Within harmonic transition-state theory on rev-vdW-DF2, the reaction MoHCp2* → MoH(Cp)* + (Cp)* on Mo(321) (remark: this method missed its lab check on barriers) is found to have a log10 of the forward rate constant in s⁻¹ (200 °C) of 10.6, a log10 of the forward rate constant in s⁻¹ (300 °C) of 11.0, a log10 of the forward rate constant in s⁻¹ (400 °C) of 11.3 and a log10 of the backward rate constant in s⁻¹ (300 °C, per site at unit coverages) of 5.1.
Within harmonic transition-state theory on optB88-vdW//rev-vdW-DF2, the reaction Ru(Me-amd)(CO)* → Ru(Me-amd)* + CO* on Ru(10-11) (Me-amd: N,N'-dimethylacetamidinate) (remark: the same calculation in rev-vdW-DF2 missed its lab check on barriers; close to its periodic image, so may depend on the cell's size) is found to have a log10 of the forward rate constant in s⁻¹ (200 °C) of 9.1, a log10 of the forward rate constant in s⁻¹ (300 °C) of 9.8 and a log10 of the forward rate constant in s⁻¹ (400 °C) of 10.4.
the conversion of Al(CH3CH(CH2)CH3)* + H* to Al* + CH3CH(CH3)CH3* over CoAl(110) (Al/Co-terminated) was studied in harmonic transition-state theory on rev-vdW-DF2 (remark: this method missed its lab check on barriers), where its log10 of the forward rate constant in s⁻¹ (200 °C, per site at unit coverages) equals -7.1, its log10 of the forward rate constant in s⁻¹ (300 °C, per site at unit coverages) equals -3.6, its log10 of the forward rate constant in s⁻¹ (400 °C, per site at unit coverages) equals -1.2 and its log10 of the backward rate constant in s⁻¹ (300 °C, per site at unit coverages) equals 3.4.
*Si2H6 → *SiH3SiH2 + *H on NbSi2(10-12) (Si-terminated) was studied in harmonic transition-state theory on RPBE//rev-vdW-DF2 (remark: it probably has a faster way to split), where its log10 of the forward rate constant in s⁻¹ (200 °C) equals 13.0, its log10 of the forward rate constant in s⁻¹ (300 °C) equals 13.1, its log10 of the forward rate constant in s⁻¹ (400 °C) equals 13.1, its log10 of the backward rate constant in s⁻¹ (300 °C, per site at unit coverages) equals 7.1 and its log10 of the reaction probability per collision from the gas (300 °C) equals -2.4.
the reaction AlH3(N(CH3)3)* → AlH2(N(CH3)3)* + H* on Ir(111) was studied in harmonic transition-state theory on optB88-vdW//rev-vdW-DF2 (remark: the same calculation in rev-vdW-DF2 missed its lab check on barriers; it probably has a faster way to split), where its log10 of the forward rate constant in s⁻¹ (200 °C) equals 12.2, its log10 of the forward rate constant in s⁻¹ (300 °C) equals 12.4, its log10 of the forward rate constant in s⁻¹ (400 °C) equals 12.5, its log10 of the backward rate constant in s⁻¹ (300 °C, per site at unit coverages) equals 11.3 and its log10 of the reaction probability per collision from the gas (300 °C) equals 0.0.
Within harmonic transition-state theory on r²SCAN+rVV10//rev-vdW-DF2, the CH3CH(CH2)CH3 detachment step on Al–Ir-terminated IrAl(110) (AlCp(CH3CH(CH2)CH3)2* → AlCp(CH3CH(CH2)CH3)* + CH3CH(CH2)CH3*) (remark: the same calculation in rev-vdW-DF2 missed its lab check on barriers) is found to have a log10 of the forward rate constant in s⁻¹ (200 °C) of 9.0, a log10 of the forward rate constant in s⁻¹ (300 °C) of 9.7, a log10 of the forward rate constant in s⁻¹ (400 °C) of 10.2, a log10 of the backward rate constant in s⁻¹ (300 °C, per site at unit coverages) of 5.8 and a log10 of the reaction probability per collision from the gas (300 °C) of 0.0.
MoO(H2O)(NH2)* dissociation to MoO(NH2)* + H2O* on β-Mo2N(001) (Mo/N termination) was studied in harmonic transition-state theory on r²SCAN+rVV10//rev-vdW-DF2 (remark: the same calculation in rev-vdW-DF2 missed its lab check on barriers; the saddle is mainly another motion than the bond's breaking), where its log10 of the forward rate constant in s⁻¹ (200 °C) equals 9.3, its log10 of the forward rate constant in s⁻¹ (300 °C) equals 10.0, its log10 of the forward rate constant in s⁻¹ (400 °C) equals 10.5 and its log10 of the backward rate constant in s⁻¹ (300 °C, per site at unit coverages) equals 9.3.
Within harmonic transition-state theory on r²SCAN+rVV10//rev-vdW-DF2, the reaction CHC(CF3)O* → CC(CF3)O* + H* on Rh(211) (remark: the same calculation in rev-vdW-DF2 missed its lab check on barriers; the slab's lower magnetic state isn't used) is found to have a log10 of the forward rate constant in s⁻¹ (200 °C) of 13.0, a log10 of the forward rate constant in s⁻¹ (300 °C) of 13.1, a log10 of the forward rate constant in s⁻¹ (400 °C) of 13.1 and a log10 of the backward rate constant in s⁻¹ (300 °C, per site at unit coverages) of 5.3.
Within harmonic transition-state theory on r²SCAN+rVV10//rev-vdW-DF2, *SiH3OCH3 → *CH3O + *SiH3 on the Si-terminated (10-12) facet of TaSi2 (remark: the same calculation in rev-vdW-DF2 missed its lab check on barriers) is found to have a log10 of the forward rate constant in s⁻¹ (200 °C) of 10.8, a log10 of the forward rate constant in s⁻¹ (300 °C) of 11.1, a log10 of the forward rate constant in s⁻¹ (400 °C) of 11.3, a log10 of the backward rate constant in s⁻¹ (300 °C, per site at unit coverages) of 7.3 and a log10 of the reaction probability per collision from the gas (300 °C) of 0.0.
Within harmonic transition-state theory on optB88-vdW//rev-vdW-DF2, *Ta(CH3)Cl → *TaCl + *CH3 on the Al-terminated (110) facet of Al3Ta (remark: the same calculation in rev-vdW-DF2 missed its lab check on barriers; the saddle has no imaginary mode on a rigid slab) is found to have a log10 of the forward rate constant in s⁻¹ (200 °C) of 4.5, a log10 of the forward rate constant in s⁻¹ (300 °C) of 5.9, a log10 of the forward rate constant in s⁻¹ (400 °C) of 6.9 and a log10 of the backward rate constant in s⁻¹ (300 °C, per site at unit coverages) of 8.3.
Within harmonic transition-state theory on optB88-vdW//rev-vdW-DF2, the reaction SiH3CH3* → SiH2CH3* + H* on Si-terminated tetragonal MoSi2(112) precovered with 14.5 F per nm² (1.24 nm² cell) (remark: the same calculation in rev-vdW-DF2 missed its lab check on clean surfaces' barriers; the surface itself rearranges; the layer has a lower arrangement that the search missed; the layer rearranges into a higher form than its reference, and a lower one may exist; may include a further rebuilding of the surface) is found to have a log10 of the forward rate constant in s⁻¹ (200 °C) of 2.4, a log10 of the forward rate constant in s⁻¹ (300 °C) of 3.9, a log10 of the forward rate constant in s⁻¹ (400 °C) of 5.0 and a log10 of the backward rate constant in s⁻¹ (300 °C, per site at unit coverages) of 5.6.
Within harmonic transition-state theory on r²SCAN+rVV10//rev-vdW-DF2, the reaction Ni(tmeda)Cl* + AlH(CH3)2Cl* → NiH(tmeda)Cl* + Al(CH3)2Cl* on Al/Ni-terminated NiAl(110) (tmeda: tetramethylethylenediamine) (remark: the same calculation in rev-vdW-DF2 missed its lab check on barriers; an earlier saddle may be higher; further bonds break past the saddle) is found to have a log10 of the forward rate constant in s⁻¹ (200 °C, per site at unit coverages) of 13.0, a log10 of the forward rate constant in s⁻¹ (300 °C, per site at unit coverages) of 13.1, a log10 of the forward rate constant in s⁻¹ (400 °C, per site at unit coverages) of 13.1 and a log10 of the backward rate constant in s⁻¹ (300 °C, per site at unit coverages) of 4.7.
the reaction CH2C(O)CHC(CH2)O* → CH2C(CH)O* + CH2CO* on Ni(111) was studied in harmonic transition-state theory on r²SCAN+rVV10//rev-vdW-DF2 (remark: the same calculation in rev-vdW-DF2 missed its lab check on barriers), where its log10 of the forward rate constant in s⁻¹ (200 °C) equals 1.2, its log10 of the forward rate constant in s⁻¹ (300 °C) equals 3.4, its log10 of the forward rate constant in s⁻¹ (400 °C) equals 5.0 and its log10 of the backward rate constant in s⁻¹ (300 °C, per site at unit coverages) equals 10.7.
the reaction iPr-dad* → 2 CH3CH(CH3)NCH* on Ni/Si-terminated NiSi(111) (iPr-dad: 1,4-diisopropyl-1,4-diazabutadiene) was studied in harmonic transition-state theory on RPBE//rev-vdW-DF2 (remark: the surface itself rearranges; the barrier may be too low, as DFT didn't follow the whole path), where its log10 of the forward rate constant in s⁻¹ (200 °C) equals 8.6, its log10 of the forward rate constant in s⁻¹ (300 °C) equals 9.5 and its log10 of the forward rate constant in s⁻¹ (400 °C) equals 10.2.
the surface reaction NH3* + O* → NH2* + OH* on the Al-terminated Al3Ti(110) surface was studied in harmonic transition-state theory on optB88-vdW//rev-vdW-DF2 (remark: the same calculation in rev-vdW-DF2 missed its lab check on barriers; the barrier may be too low, as DFT didn't follow the whole path), where its log10 of the forward rate constant in s⁻¹ (200 °C, per site at unit coverages) equals 1.5, its log10 of the forward rate constant in s⁻¹ (300 °C, per site at unit coverages) equals 3.2, its log10 of the forward rate constant in s⁻¹ (400 °C, per site at unit coverages) equals 4.4 and its log10 of the backward rate constant in s⁻¹ (300 °C, per site at unit coverages) equals 7.4.
the reaction B2* → 2 B* on Al-terminated γ-TiAl(110) was studied in harmonic transition-state theory on RPBE//rev-vdW-DF2 (remark: the saddle has no imaginary mode on a rigid slab; the barrier may be too low, as DFT didn't follow the whole path), where its log10 of the forward rate constant in s⁻¹ (200 °C) equals -3.9, its log10 of the forward rate constant in s⁻¹ (300 °C) equals -0.9, its log10 of the forward rate constant in s⁻¹ (400 °C) equals 1.2 and its log10 of the backward rate constant in s⁻¹ (300 °C, per site at unit coverages) equals 7.6.
CCN* → CN* + C* on Si-terminated Mo3Si(110) was studied in harmonic transition-state theory on RPBE//rev-vdW-DF2, where its log10 of the forward rate constant in s⁻¹ (200 °C) equals -1.7, its log10 of the forward rate constant in s⁻¹ (300 °C) equals 1.0, its log10 of the forward rate constant in s⁻¹ (400 °C) equals 2.9 and its log10 of the backward rate constant in s⁻¹ (300 °C, per site at unit coverages) equals 9.4.
SiHF(ads) → SiH(ads) + F(ads) on TiSi2(111) (C54 phase, Si termination, Si precoverage 17.6 nm⁻²) (supercell area of 1.36 nm²) was studied in harmonic transition-state theory on r²SCAN+rVV10//rev-vdW-DF2 (remark: the same calculation in rev-vdW-DF2 missed its lab check on clean surfaces' barriers; the surface itself rearranges; the layer rearranges into a lower form than its reference; the layer has a lower arrangement that the search missed; the search may have missed a lower arrangement of the layer), where its log10 of the forward rate constant in s⁻¹ (200 °C) equals -0.2, its log10 of the forward rate constant in s⁻¹ (300 °C) equals 2.1 and its log10 of the forward rate constant in s⁻¹ (400 °C) equals 3.7.
Within harmonic transition-state theory on r²SCAN+rVV10//rev-vdW-DF2, the reaction Co(iPr-amd)2* → Co(CH3CH(CH3)NC(CH3)NC(CH3)CH3)(iPr-amd)* + H* on Co/Si-terminated CoSi(100) (iPr-amd: N,N'-diisopropylacetamidinate) (remark: the same calculation in rev-vdW-DF2 missed its lab check on barriers; the energy of spin polarization is rev-vdW-DF2's; close to its periodic image, so may depend on the cell's size; may be bound too weakly, as this method favours another spin; the slab's lower magnetic state isn't used) is found to have a log10 of the forward rate constant in s⁻¹ (200 °C) of 5.4, a log10 of the forward rate constant in s⁻¹ (300 °C) of 6.7 and a log10 of the forward rate constant in s⁻¹ (400 °C) of 7.6.
Within harmonic transition-state theory on r²SCAN+rVV10//rev-vdW-DF2, CH3N(CH3)CHCHN(CH3)CH3* -> CH3N(CH2)CHCHN(CH3)CH3* + H* on δ-Ni2Si(100) with Ni termination, in the b < a < c setting (remark: the same calculation in rev-vdW-DF2 missed its lab check on barriers) is found to have a log10 of the forward rate constant in s⁻¹ (200 °C) of 6.8, a log10 of the forward rate constant in s⁻¹ (300 °C) of 8.0, a log10 of the forward rate constant in s⁻¹ (400 °C) of 8.8, a log10 of the backward rate constant in s⁻¹ (300 °C, per site at unit coverages) of 7.5 and a log10 of the reaction probability per collision from the gas (300 °C) of 0.0.
Within harmonic transition-state theory on RPBE//rev-vdW-DF2, the reaction BH2OC(CH3)(CHC(CH3)(O))* → BHOC(CH3)(CHC(CH3)(O))* + H* on Cu(111) (remark: the reactant is unbound in this method, so this means little) is found to have a log10 of the forward rate constant in s⁻¹ (200 °C) of 7.8, a log10 of the forward rate constant in s⁻¹ (300 °C) of 8.8 and a log10 of the forward rate constant in s⁻¹ (400 °C) of 9.5.
Within harmonic transition-state theory on RPBE//rev-vdW-DF2, NH2NH* dissociation into NH2* + NH* on the nitrogen-terminated (10-11) surface of ε-TaN is found to have a log10 of the forward rate constant in s⁻¹ (200 °C) of 11.9, a log10 of the forward rate constant in s⁻¹ (300 °C) of 12.2, a log10 of the forward rate constant in s⁻¹ (400 °C) of 12.4 and a log10 of the backward rate constant in s⁻¹ (300 °C, per site at unit coverages) of -15.4.
the reaction RhCl(PF3)2* + H* → Rh(PF3)2* + HCl* on Al/Rh-terminated RhAl(110) was studied in harmonic transition-state theory on rev-vdW-DF2 (remark: this method missed its lab check on barriers; only an estimate, as no saddle converged), where its log10 of the forward rate constant in s⁻¹ (200 °C, per site at unit coverages) equals 7.3, its log10 of the forward rate constant in s⁻¹ (300 °C, per site at unit coverages) equals 8.6, its log10 of the forward rate constant in s⁻¹ (400 °C, per site at unit coverages) equals 9.4 and its log10 of the backward rate constant in s⁻¹ (300 °C, per site at unit coverages) equals 13.1.